First-principles data

Zr3CBi (space group No. 65) was studied in r2SCAN, where its average volume of zirconium atoms by Bader partitioning equals 16.9 Å³, its average volume of carbon atoms by Bader partitioning equals 15.8 Å³ and its average volume of bismuth atoms by Bader partitioning equals 34.1 Å³.
Within r2SCAN, TiTaPdAu (space group No. 99) is found to have an average volume of titanium atoms by Bader partitioning of 10.3 Å³, an average volume of tantalum atoms by Bader partitioning of 17.6 Å³, an average volume of palladium atoms by Bader partitioning of 17.4 Å³ and an average volume of gold atoms by Bader partitioning of 20.7 Å³.
YTaSi (space group P4/nmm) was studied in r2SCAN, where its average volume of yttrium atoms by Bader partitioning equals 17.3 Å³, its average volume of tantalum atoms by Bader partitioning equals 17.8 Å³ and its average volume of silicon atoms by Bader partitioning equals 27.1 Å³.
Hf2CuAl3 (space group No. 8) was studied in r2SCAN, where its average volume of hafnium atoms by Bader partitioning equals 16.1 Å³, its average volume of copper atoms by Bader partitioning equals 20.4 Å³ and its average volume of aluminum atoms by Bader partitioning equals 16.1 Å³.